DFT results

formula; symmetry; case; theory; remark; result
VN; P-6m2; dissolved Ni, rich limits set by the pure elements or spontaneous vacancies, ignoring other compounds; DFT-r2SCAN; this method missed its lab check; "activation energy for V-vacancy-mediated diffusion at equilibrium under V-rich conditions, referenced to the most stable site 6.30 eV; equilibrium activation energy for diffusion by the V vacancy mechanism, relative to its most stable site (N-rich limit) 3.59 eV"
amorphous InZnO_x (In/Zn = 5/1); -; "O atom (bonded to 3 In and 1 Zn; 2.96 Å from the defect) at an O vacancy holding one H (charge +1; as H on metal; the missing O was bonded to 1 In and 2 Zn; nearest metals Zn at 1.8 Å, Zn at 1.9 Å, In at 2.0 Å, In at 3.2 Å and In at 3.7 Å)"; LAK on r²SCAN geometries; "such values missed their lab check; a learned potential made the glass"; nuclear quadrupole coupling constant C_Q of ¹⁷O 1.80 MHz
4H-silicon carbide; -; C_Si–C_i, 4H polytype, charge -1, spin 1/2, on the quasi-cubic site of Si, about Cs symmetry, nucleus: C with 1 C at 1.51 Å and 3 Si at 1.83 to 1.94 Å, 1.51 Å from the atom with the most spin; DFT-HSE06; -; "carbon-13 contact hyperfine coupling -22.6 MHz; dipolar part of the ¹³C hyperfine interaction, (A∥ − A_iso)/2 2.69 MHz; N↑ − N↓ in the atom's Voronoi cell 0.025 electrons; local s-channel spin population (PAW-sphere projection) -0.003 electrons; integrated p spin density inside the atomic PAW sphere -0.005 electrons"
splitting of the silicon model compound Si(OH)3-SiH2SiH3 at the Si-Si bond by the OH⁻ anion in water; -; associative pathway, 3 additional explicit waters, etchant concentration 1 mol/L; ωB97M-V/SMD//B3LYP-D4; this method missed its lab check; "electronic energy change on forming the reactant complex from the isolated reactants -94.1 kJ mol⁻¹; electronic energy of TS1 (Si–O bond formation) relative to the isolated reactants -48.4 kJ mol⁻¹; electronic energy of intermediate 1 (adduct) referenced to the infinitely separated reactants -78.0 kJ mol⁻¹; electronic energy of TS2 (Si–Si bond cleavage) relative to separated reactants -66.8 kJ mol⁻¹; ΔE_elec of INT2 (bond broken, new group on the center) vs. separated reactants -110.4 kJ mol⁻¹; electronic energy of the hydrogen-transfer transition state (TS3) referenced to the infinitely separated reactants -85.6 kJ mol⁻¹"
bare GaAs(110); -; "Ti atom (in C6H18N3Ti; bonded to 3 N, and to As of the surface) of the adsorbed product of the step Ti(NMe2)4 → Ti(NMe2)3* + NMe2*, coverage 0.74 per nm²"; r²SCAN+rVV10; the product may have lower forms; "Ti-N bond length (min) 1.86 angstrom; length of the longest titanium–nitrogen bond 2.12 angstrom; adsorbate–surface Ti–As bond length 2.58 angstrom; perpendicular height above the outermost heavy atom of the adsorbate-free substrate 1.7 angstrom"
alpha-quartz SiO2; P3221; B on Si's site next to Zr on Si's site, in its lowest form at each charge; DFT-r2SCAN; not checked against measurements; "minimum principal component of the elastic dipole tensor, charge state -1, Fermi level at the valence band maximum (positive for expansion) -2.8 eV; intermediate principal value of the elastic dipole tensor (positive = expansive) for charge state -1, Fermi level at the VBM 1.0 eV; maximum eigenvalue of the elastic dipole tensor P_ij for q = -1 and E_F = E_VBM (positive = expansive) 8.3 eV"
amorphous In-Zn oxide (In:Zn = 2:1); -; "O atom (bonded to 3 In and 1 Zn; 3.72 Å from the defect) at an O vacancy with one H 2.8 Å away (charge -1; as H on metal; the missing O was bonded to 3 In; the metals nearest to the vacant site are In at 1.4 Å, Zn at 2.0 Å, Zn at 2.4 Å, In at 2.5 Å and Zn at 3.2 Å)"; DFT-r2SCAN; "not checked against measurements; a learned potential made the glass; the structure isn't a minimum in HSE06; it may ionize in a larger cell; metals trap two of the electrons, and in HSE06 such forms are almost never as stable as charge +1; without the cell's charged background, about 0.2 eV higher per unit of positive charge; with the core hole its sign may differ"; "initial-state contribution to the O 1s binding energy shift from the average over O atoms in the defect-free film -0.27 eV; ΔE_B(O 1s, initial state) with respect to the same site in the defect-free cell 0.11 eV"
wurtzite gallium nitride; -; F_N–Zn_Ga, charge +1, Cs symmetry, atom: the defect's F, with 3 Ga and 1 Zn as neighbours; PBEsol at r²SCAN's lattice; -; largest wavenumber from the one-atom partial Hessian (rest of the lattice frozen) 259 cm⁻¹
wurtzite BeO; P63mc; interstitial Mo, in the lowest form on its migration path; DFT-PBEsol; not checked against measurements; "defect relaxation volume in charge state +2 at E_F = E_VBM 23.5 Å3; relaxation volume for q = +2, E_F at the CBM 38.9 Å3"
reaction Ti(N(CH3)2)3(Cp)* → Ti(cyclo[CCHCHCHCH])(N(CH3)2)3* + H* on Si-terminated C54-TiSi2(111) precovered with 4.4 I per nm²; -; 1.82 nm² of surface per periodic cell; RPBE//rev-vdW-DF2; the layer rearranges into a higher form than its reference, and a lower one may exist; transition-state level on the energy profile, with the gas-phase reactant as zero 3.61 eV
amorphous indium gallium zinc oxide with an atomic ratio of In:Ga:Zn = 5:1:6; -; "Zn atom (bonded to 4 O; 3.78 Å from the defect) at an O vacancy holding one H (charge -1; as H on metal; the missing O was bonded to 1 In, 1 Ga and 2 Zn; nearest metals Ga at 1.5 Å, Zn at 1.9 Å, In at 2.0 Å, Zn at 2.7 Å and Zn at 2.8 Å)"; LAK on r²SCAN geometries; "such values missed their lab check; a learned potential made the glass; it may ionize in a larger cell; metals trap two of the electrons, and in HSE06 such forms are almost never as stable as charge +1"; C_Q(⁶⁷Zn) -19.5 MHz
V-doped SiGe (F-43m, 3.7×10²⁰ cm⁻³, 1.56% of Ge sites substituted); -; chemically ordered alloy, periodic neutral impurities, r2SCAN lattice of the undoped host, spin-orbit coupling neglected; TASK on r²SCAN geometries; the same calculation in HSE06 missed its lab check; "optical effective mass m*_opt (undoped host, rigid bands, same hole concentration) 0.273 mₑ; ħω_p (unscreened, undoped host in the RBA, equal hole density) 1.36 eV"
OH-terminated α-Al2O3(0001) with 15.3 bridging OH nm⁻²; -; band of the bend of OH bonded to Hf (one mode per cell) at the reacting site after the step O-H* + O-Hf(OH)3* → (O)2Hf(OH)2* + H2O (earlier: HfCl4 binds at O-H and loses Cl as HCl, then H2O replaces the grafted group's Cl with OH, releasing HCl (three times)), cell covering 1.4 square nanometres; DFT-PBEsol; "not checked against measurements; the product may have lower forms"; I_IR per cell (E ⊥ surface) 14 km/mol
zincblende aluminum arsenide; -; manganese hopping between interstitial positions, path: the lowest for long-range travel, charge +2; DFT-HSE06; not checked against measurements; "minimum eigenvalue of ΔP_ij = P_ij(saddle) − ⟨P_ij(ground state)⟩, averaged over orientations, P being the elastic dipole tensor (positive for expansion) -0.6 eV; intermediate principal value of the saddle-point elastic dipole tensor relative to the orientation-averaged ground state (positive = expansive) 2.7 eV; largest principal value of the saddle-point elastic dipole tensor relative to the orientationally averaged ground-state dipole tensor (positive for lattice expansion) 2.7 eV"
amorphous HfO2 with a surface OH density of 6.7 nm⁻²; -; "surface Hf atom (bonded to 6 O, and to F of the adsorbate; 3.3 Å below the adsorbate-free surface's top heavy atom) beside intact adsorbed SiMe3F, surface concentration Γ = 0.84 nm⁻²"; HSE06 ΔSCF on r²SCAN+rVV10 geometries; "its lab check passed, but had no case like this; one small patch, and a learned potential made the glass; less sure for a transition metal in a compound"; binding energy offset of the hafnium 4f7/2 photoemission peak from the substrate's own peak 0.34 eV
the reaction BH3* → BH2* + H* on Rh(211) precovered with 1.7 acac per nm²; -; 1.78 nm² cell, acac: acetylacetonate; RPBE//rev-vdW-DF2; any barrier to entering the layer is left out; transition-state level on the energy profile, with the gas-phase reactant as zero -1.86 eV
unsupported (010) nanosheet comprising 6 cationic layers of orthorhombic Pca21-HfO2; -; polarization ∥ c, clean 2 × 1 supercell (53 Å²), 1 Ti in place of Hf, middle layers; PBEsol on r²SCAN+rVV10 geometries; "not checked against measurements; its sign can depend on which middle layer the dopants took"; dopant-induced change in the vacuum energy difference across the slab (surface with higher E_vac before doping minus the opposite surface) 0.02 eV
Ca-substituted wurtzite ZnS (8.33% cation-site substitution); -; fully relaxed, one Zn44Ca4S48 SQS, lowest unconstrained polarization switching pathway found for 48 f.u.; HSE06 on r²SCAN+rVV10 geometries; -; calculated energy band gap (at the transition state) 3.35 eV
the gas-phase ion-pair formation e⁻ + GeH3(NMe2) → GeH3⁻ + NMe2⁺ (rearranged) + e⁻; -; -; ωB97M-V//ωB97X-D3(BJ); not checked against measurements; thermochemical onset at 0 K 7.10 eV
vacancy-compensated Lu-doped Pca2₁ Hf0.5Zr0.5O2, Lu on 6.25% of cation sites and vacancies on 1.56% of O sites; -; (111) epitaxial film, -2% biaxial strain, alloy modeled by one Hf15Zr15Lu2O63 SQS, polarization reversal of 32 formula units along the lowest path found without constraints; r²SCAN+rVV10; not checked against measurements; polarization switching barrier 33.0 meV per formula unit
rutile TiO2; P42/mnm; Tc on Ti's site, charge +2, spin 1/2, about C2 symmetry, nucleus: Ti with 6 O at 1.87 to 2.04 Å, 3.04 Å from the atom with the most spin, mean of 2 alike; DD-PBE0 on HSE06 geometries; hardly checked against measurements for such a metal; "isotropic hyperfine parameter a for ⁴⁷Ti -11.3 MHz; ⁴⁷Ti anisotropic hyperfine coupling b (A∥ = a + 2b) -1.14 MHz"
tungsten; #229; freestanding 1.12-nm-thick (110)-oriented thin film, 5 atomic planes, ordered array of 7 F adatoms per nm² on the upper surface; RPBE on rescaled r²SCAN geometries; not checked against measurements; energy of adsorption per fluorine atom from 1/2 F2, negative when bound, neglecting zero-point vibrations -3.64 eV
ZrF4(-111) in the β phase; -; reaction Zr* + 4 F* + 4 HBr(g) → Zr vacancy + ZrBr4(g) + 4 HF(g) at a top Zr atom (originally bonded to 6 F), simulation cell with a 1.80 nm² cross-section parallel to the surface; ωB97M-V//r²SCAN+rVV10; r2SCAN+rVV10 missed its lab check on which materials etch; overall reaction energy, normalized per atom removed 3.59 eV
zincblende gallium phosphide; -; Cd_Ga–Cd_Ga, charge -1, spin 1/2, about C2v symmetry, nucleus: P with 3 Ga at 2.33 to 2.35 Å and 1 Cd at 2.53 Å, 3.92 Å from the atom with the most spin, mean of 2 alike; DD-PBE0 on HSE06 geometries; -; N↑ − N↓ in the atom's Voronoi cell 0.117 electrons